Computed values

At the r2SCAN level, C on B's site in cubic BAs [F-43m] (charge +1) shows a nearest-neighbor C–As distance (4 As atoms) of 2.05 angstrom and a harmonic carbon–arsenic stretch constant for the 4 closest arsenic atoms of 6.1 eV/Å².